formula  space group  system  functional  remark  result
the aqueous cleavage of the Si-Si bond of SiH(SiH3)2-SiH3 (a cluster model of silicon) by OH⁻  -  4 further explicit waters, etchant at 1 mol/L, associative path  ωB97M-V/SMD//B3LYP-D4  this method missed its lab check  electronic energy of the post-reaction complex with respect to the separated reactants -111.0 kJ/mol
gaseous CF3SF5  -  name: trifluoromethylsulfur pentafluoride  G0W0@ωB97X-D3(BJ)//ωB97X-D3(BJ)  not checked against measurements  binding energy of occupied level 8, counted from the highest, with levels of like energy grouped 21.5 eV; binding energy of occupied level 9, counted from the highest, with levels of like energy grouped 22.0 eV; binding energy of occupied level 10, counted from the highest, with levels of like energy grouped 22.7 eV; binding energy of occupied level 11, counted from the highest, with levels of like energy grouped 24.6 eV; binding energy of occupied level 12, counted from the highest, with levels of like energy grouped 27.1 eV; binding energy of occupied level 13, counted from the highest, with levels of like energy grouped 38.6 eV
the reaction O3* → O2* + O* on Rh(111) precovered with 9.9 CO per nm²  -  1.01 nm² cell  harmonic transition-state theory on RPBE//rev-vdW-DF2  it may split as it lands  log10(k_1/s⁻¹), forward step, T = 200 °C 13.0; log10(k_1/s⁻¹), forward step, T = 300 °C 13.1; log10(k_1/s⁻¹), forward step, T = 400 °C 13.1
parallel-aligned CaI₂ homobilayer with AbC/AbC registry  -  sites lettered from the bottom, anions in capitals  rev-vdW-DF2 with spin-orbit coupling  not checked against measurements  vacuum-aligned VBM at Γ (upper-side vacuum) -6.425 eV; VBM weight on layer 1 from the bottom 50 %; VBM weight on layer 2 from the bottom 50 %; M-point conduction-band minimum (CBM) measured from the upper-surface vacuum level -3.085 eV; fraction of the CBM state localized on layer 1 from the bottom 50 %; fraction of the CBM state localized on layer 2 from the bottom 50 %
ZrO₂  P4₂/nmc, tetragonal  tetragonal structure, in tension along [110], other stresses relaxed  DFT (r2SCAN)  past the first instability in r2SCAN  separation of the zirconium–oxygen neighbours most extended by the load at 35% applied tensile strain 2.985 Å; separation of the zirconium–oxygen neighbours most extended by the load at 37.5% applied tensile strain 3.036 Å; separation of the zirconium–oxygen neighbours most extended by the load at 40% applied tensile strain 3.093 Å; separation of the zirconium–oxygen neighbours most extended by the load at 42.5% applied tensile strain 3.136 Å; separation of the zirconium–oxygen neighbours most extended by the load at 45% applied tensile strain 3.193 Å; separation of the zirconium–oxygen neighbours most extended by the load at 47.5% applied tensile strain 3.221 Å
amorphous Ga-Zn oxide (Ga:Zn = 1:1)  -  O atom (bonded to 1 Ga and 2 Zn; 3.89 Å from the defect) at an O vacancy holding two H (charge +2; as one H on metal and a hydroxyl; the missing O was bonded to 2 Ga and 1 Zn; nearest metals Ga at 1.9 Å, Ga at 1.9 Å, Ga at 3.5 Å, Zn at 3.8 Å and Ga at 3.8 Å)  DFT (r2SCAN)  not checked against measurements; a learned potential made the glass; includes a lasting rearrangement of the glass; without the cell's charged background, about 0.2 eV higher per unit of positive charge; with the core hole its sign may differ  initial-state oxygen 1s core-electron binding energy minus its mean value in the film without defects -0.59 eV; initial-state O 1s core-level shift (CLS) from the same atom's binding energy in the pristine structure 0.15 eV
the reaction Ru(cyclo[C(CH(CH3)2)CHCHC(CH2)CHCH])(chd)* → Ru(chd)* + cyclo[C(CH(CH3)2)CHCHC(CH2)CHCH]* on Ru(0001)  -  chd: 1,3-cyclohexadiene  harmonic transition-state theory on RPBE//rev-vdW-DF2  an adsorbate's ring lies on the surface, and has nearly left its metal  log10(k_1/s⁻¹), forward step, T = 200 °C 8.2; log10(k_1/s⁻¹), forward step, T = 300 °C 9.0; log10(k_1/s⁻¹), forward step, T = 400 °C 9.6
the gas-phase protolysis GaH2F + H2 → GaH3 + HF  -  -  ωB97M-V//ωB97X-D3(BJ)  this method missed its lab check on activation energies  enthalpy of activation at 298 K (singlet pathway, from separated reactants) 100.0 kJ/mol
amorphous InGaZnO_x (In/Ga/Zn molar ratio 1/4/1)  -  O atom (bonded to 1 In and 2 Ga; 3.94 Å from the defect) at interstitial H (charge +1; as a hydroxyl; nearest metals Zn at 2.4 Å, Ga at 2.5 Å, Ga at 2.5 Å, In at 2.7 Å and In at 2.8 Å)  LAK on r²SCAN geometries  such values missed their lab check; a learned potential made the glass  ¹⁷O quadrupole coupling constant (C_Q) 5.84 MHz
4H-SiC  P6₃mc, hexagonal  C-site vacancy complexed with Ga at the Si position, 4H polytype, charge 0, spin 1/2, on the hexagonal site of Si and the quasi-cubic site of C, about Cs symmetry, nucleus: Si with 3 C at 1.87 to 1.91 Å, 3.19 Å from the atom with the most spin, mean of 2 alike  hybrid DFT (HSE06)  the isotropic part lacks core polarization  eigenvalue of A(²⁹Si) closest to zero -79.9 MHz; middle principal silicon-29 HFC value by magnitude -82.3 MHz; ²⁹Si principal hyperfine coupling constant of largest magnitude -109 MHz
Hf–N bond cleavage in HfF₃-NH₂ (a cluster model of an oxidized hafnium nitride surface) by HCl in aqueous solution  -  3 further explicit waters, etchant at 1 mol/L, its parts already together, a path on which the metal first binds the new group  r²SCAN-D4/SMD//B3LYP-D4  this method missed its lab check; the change with temperature is unreliable; the metal has fewer neighbors than in many solids, so may react far more easily than its film; the metal may hold too few waters; ωB97M-V's barriers on metals are below measured ones  log10 of the pseudo-first-order Eyring rate constant per bond in s⁻¹ at 80 °C and 1 mol/L preassociated etchant 6.1
bare CoSi2(111), ending in a Si-Co-Si trilayer  -  Br atom (bonded to Ti, and to Si and Co of the surface; one of 2 alike) of intact adsorbed TiBr4, coverage 0.91 per nm²  PBEsol ΔSCF on r²SCAN+rVV10 geometries  not checked against measurements; partly dissociated, with a bond stretched by over 18%; at best metastable, as a reacted form is lower  Br 3d5/2 BE shift (after adding the work function of the surface without adsorbates, reference: Br attached to Ti in TiBr₄ vapor) -1.60 eV
amorphous In-Ga-Zn oxide (In:Ga:Zn = 2:3:1)  -  Ga atom (bonded to 5 O; 3.78 Å from the defect) at interstitial H (charge -1; as H on metal; nearest metals Zn at 1.7 Å, Zn at 2.0 Å, In at 2.4 Å, In at 2.8 Å and Ga at 3.6 Å)  LAK on r²SCAN geometries  such values missed their lab check; a learned potential made the glass; usually not the lowest form at this charge; includes a lasting rearrangement of the glass  C_Q(⁷¹Ga) -12.6 MHz
gas-phase abstraction Cu(P(CH3)3)Cp + OH → Cu(P(CH2)(CH3)2)Cp + H2O  -  -  transition-state theory with Eckart tunneling on PBE0-D3(BJ)//ωB97X-D3(BJ)  not checked against measurements; in ωB97M-V at 300 °C it's limited by collisions, so only an upper bound; overstated, as the saddle lies below the reactants  log10(k_∞/cm³ molecule⁻¹ s⁻¹) at 100 °C -9.3; log10(k_∞/cm³ molecule⁻¹ s⁻¹) at 200 °C -9.2; log10(k_∞/cm³ molecule⁻¹ s⁻¹) at 300 °C -9.2; log10(k_∞/cm³ molecule⁻¹ s⁻¹) at 400 °C -9.1
CdTe  -  Ru at the Cd position, net spin 0 μB at charge +2 and 1 μB at charge +1  HISS  -  ΔQ (+2/+1) 5.53 amu^½ Å; ΔR_max between charge states +2 and +1 0.21 Å
RuTi  Pm3̄m, cubic  Os at the Ru position  optB86b-vdW on r²SCAN geometries  not checked against measurements  defect formation energy of dissolved Os, chemical potentials fixed by bulk Os and bulk Ru 0.07 eV
GaAs  -  vanadium at the Ga position, charge 0, spin 1, about Td symmetry, nucleus: V with 4 As at 2.47 Å, part of the defect and with the most spin  hybrid DFT (HSE06)  -  ∫(ρ↑ − ρ↓) dV over the atom's Voronoi cell 2.196 electrons; PAW-sphere s spin population of the atom 0.022 electrons; spin-up minus spin-down p occupation in the atom's PAW sphere 0.007 electrons; N_d↑ − N_d↓ in the atom's PAW sphere 1.996 electrons
gas-phase ion-pair formation e⁻ + SnF(hmds) → SnF⁻ + hmds⁺ (rearranged) + e⁻  -  hmds: bis(trimethylsilyl)amido  r²SCAN-D4//ωB97X-D3(BJ)  not checked against measurements  thermodynamic threshold (T = 0 K) 7.96 eV
hexagonal La2O3  P-3m1  Sb on La's site, net spin 1 μB at charge -1 and 0 μB at charge -2, in a metastable form at charge -1  DD-r²SCAN  one charge is never the lowest (negative U); the host also self-traps holes; such barriers missed their lab check, and real ones can be far lower  ΔE_b for h⁺ capture (Marcus), initial charge state -2 1.62 eV
reaction of aqueous OH⁻ and N(CH₃)₄⁺ with Si(SiH₃)₂F-H that breaks its Si-H bond (a cluster representing silicon)  -  3 further explicit waters, etchant at 1 mol/L, its parts already together, associative path  PBE0-D3(BJ)/SMD//B3LYP-D4  this method missed its lab check; no saddle was found, so a constrained structure stands in for it  ΔG‡(TS1) vs. separated reactants (Si–O formation + H transfer, 25 °C) 23.1 kJ/mol
reaction SiH3N(CH3)2* → N(CH3)2* + SiH3* on Si-terminated PtSi(011) (axes b < a < c) precovered with 5.1 F per nm²  -  1.58 nm² cell  harmonic transition-state theory on rev-vdW-DF2  this method missed its lab check on clean surfaces' barriers; the surface itself rearranges; the layer rearranges into a higher form than its reference, and a lower one may exist; any barrier to entering the layer is left out; may be too fast, as any rise to the separated fragments isn't counted  log10 of the reactive sticking coefficient at 300 °C, neglecting site blocking by the layer -8.3
polar orthorhombic (Pca21) HfO₂ with Y on 6.25% of the cation sites and Ta on 6.25% of the cation sites  -  (001) film at -2% biaxial strain, one quasi-random Hf28Y2Ta2O64 cell, uniform polarization reversal with oxygen crossing the cation planes, through Pbcm  DFT (r2SCAN)  the same calculation in r2SCAN+rVV10 missed its lab check; real films switch at far lower fields  E_c,int from the path's maximum slope, forward direction 21.4 MV/cm; intrinsic coercive field for backward switching, from the steepest slope of the energy path 21.7 MV/cm
gaseous P(NCO)3  -  name: tris(isocyanato)phosphine  G0W0@ωB97X-D3(BJ)//ωB97X-D3(BJ)  -  binding energy of occupied level 1, counted from the highest, with levels of like energy grouped 10.0 eV; binding energy of occupied level 2, counted from the highest, with levels of like energy grouped 11.4 eV; binding energy of occupied level 3, counted from the highest, with levels of like energy grouped 12.5 eV; binding energy of occupied level 4, counted from the highest, with levels of like energy grouped 14.6 eV; binding energy of occupied level 5, counted from the highest, with levels of like energy grouped 16.4 eV; binding energy of occupied level 6, counted from the highest, with levels of like energy grouped 16.7 eV
amorphous Ga-Zn-O with Ga:Zn = 5:1  -  Zn atom (bonded to 4 O and 1 H; to 4 O without the defect; 1.85 Å from the defect) at interstitial H (charge -1; as H on metal; nearest metals Ga at 1.6 Å, Zn at 1.9 Å, Ga at 3.0 Å, Ga at 3.2 Å and Ga at 3.2 Å)  LAK on r²SCAN geometries  such values missed their lab check; a learned potential made the glass; usually not the lowest form at this charge  nuclear quadrupole coupling constant C_Q of ⁶⁷Zn -13.6 MHz